{"compound": "chalcopyrite In0.5Ga0.5P", "method": "r²SCAN", "mean net atomic charge of In from Bader analysis [e]": 0.96, "mean net atomic charge of Ga from Bader analysis [e]": 0.92, "mean net atomic charge of P from Bader analysis [e]": -0.94}
{"compound": "LaAgAs2", "space_group": "Pbcm", "method": "r²SCAN", "mean net atomic charge of La from Bader analysis [e]": 1.63, "mean net atomic charge of Ag from Bader analysis [e]": 0.01, "mean net atomic charge of As from Bader analysis [e]": -0.82}
{"compound": "C16H16N2", "space_group": "No. 9", "method": "r2SCAN+rVV10", "mean net atomic charge of C from Bader analysis [e]": 0.06, "mean net atomic charge of H from Bader analysis [e]": 0.05, "mean net atomic charge of N from Bader analysis [e]": -0.86}
{"compound": "samarium pyrosilicate", "space_group": "No. 14", "method": "r²SCAN", "mean net atomic charge of Sm from Bader analysis [e]": 2.29, "mean net atomic charge of Si from Bader analysis [e]": 3.31, "mean net atomic charge of O from Bader analysis [e]": -1.60}
{"compound": "Mn2FeSnO6", "space_group": "P1", "method": "r2SCAN+U", "mean net atomic charge of Mn from Bader analysis [e]": 1.70, "mean net atomic charge of Fe from Bader analysis [e]": 1.91, "mean net atomic charge of Sn from Bader analysis [e]": 2.52, "mean net atomic charge of O from Bader analysis [e]": -1.30}
{"compound": "Al4Pd3Ir", "space_group": "No. 123", "method": "r²SCAN", "mean net atomic charge of Ir from Bader analysis [e]": -2.53, "mean net atomic charge of Pd from Bader analysis [e]": -1.77, "mean net atomic charge of Al from Bader analysis [e]": 1.96}
{"compound": "Ga2Au4Sc3", "space_group": "No. 12", "method": "r²SCAN", "mean net atomic charge of Sc from Bader analysis [e]": 1.65, "mean net atomic charge of Au from Bader analysis [e]": -1.28, "mean net atomic charge of Ga from Bader analysis [e]": 0.09}
{"compound": "MnRbO2", "space_group": "No. 2", "method": "r2SCAN+U", "mean net atomic charge of Rb from Bader analysis [e]": 0.84, "mean net atomic charge of Mn from Bader analysis [e]": 1.71, "mean net atomic charge of O from Bader analysis [e]": -1.28}
{"compound": "C12H16AgClN4O6", "space_group": "P-421c", "method": "r2SCAN+rVV10", "mean net atomic charge of Ag from Bader analysis [e]": 0.75, "mean net atomic charge of C from Bader analysis [e]": 0.54, "mean net atomic charge of O from Bader analysis [e]": -1.08, "mean net atomic charge of N from Bader analysis [e]": -1.37, "mean net atomic charge of H from Bader analysis [e]": 0.09, "mean net atomic charge of Cl from Bader analysis [e]": 3.32}
{"compound": "VSnAgO5", "space_group": "No. 15", "method": "r²SCAN", "mean net atomic charge of Ag from Bader analysis [e]": 0.74, "mean net atomic charge of Sn from Bader analysis [e]": 2.65, "mean net atomic charge of V from Bader analysis [e]": 2.29, "mean net atomic charge of O from Bader analysis [e]": -1.14}
{"compound": "Au3V", "space_group": "No. 123", "method": "r²SCAN", "mean net atomic charge of V from Bader analysis [e]": 1.17, "mean net atomic charge of Au from Bader analysis [e]": -0.39}
{"compound": "GaZn2Ir5B2", "space_group": "No. 127", "method": "r²SCAN", "mean net atomic charge of Ir from Bader analysis [e]": -0.57, "mean net atomic charge of Zn from Bader analysis [e]": 0.82, "mean net atomic charge of Ga from Bader analysis [e]": 0.72, "mean net atomic charge of B from Bader analysis [e]": 0.24}
{"compound": "Sc8AsP3Te3", "space_group": "No. 166", "method": "r²SCAN", "mean net atomic charge of Sc from Bader analysis [e]": 1.53, "mean net atomic charge of As from Bader analysis [e]": -1.80, "mean net atomic charge of P from Bader analysis [e]": -2.08, "mean net atomic charge of Te from Bader analysis [e]": -1.40}
{"compound": "WHCl6", "space_group": "No. 2", "method": "r2SCAN+U+rVV10", "mean net atomic charge of W from Bader analysis [e]": 2.36, "mean net atomic charge of H from Bader analysis [e]": 0.43, "mean net atomic charge of Cl from Bader analysis [e]": -0.46}
{"compound": "Bi2Gd3O8", "space_group": "No. 8", "method": "r²SCAN", "mean net atomic charge of Gd from Bader analysis [e]": 2.15, "mean net atomic charge of Bi from Bader analysis [e]": 2.02, "mean net atomic charge of O from Bader analysis [e]": -1.31}
{"compound": "C4H32N2O20P4Zn", "space_group": "No. 2", "method": "r2SCAN+rVV10", "mean net atomic charge of N from Bader analysis [e]": -1.17, "mean net atomic charge of H from Bader analysis [e]": 0.51, "mean net atomic charge of Zn from Bader analysis [e]": 1.44, "mean net atomic charge of C from Bader analysis [e]": -0.45, "mean net atomic charge of P from Bader analysis [e]": 3.65, "mean net atomic charge of O from Bader analysis [e]": -1.41}